Q: What does a collision-limit estimate on r2SCAN-D4//PBE0-D3(BJ) give for the gas-phase reaction IrI3 → IrI2 + I (remark: not checked against measurements; a ground state's spin is unsure; spin-orbit coupling is treated only roughly)?
A: The upper bound on log10(k∞/s⁻¹) at 200 °C is -4.8, the upper bound on log10(k∞/s⁻¹) at 300 °C is -1.3 and the upper bound on log10(k∞/s⁻¹) at 400 °C is 1.1.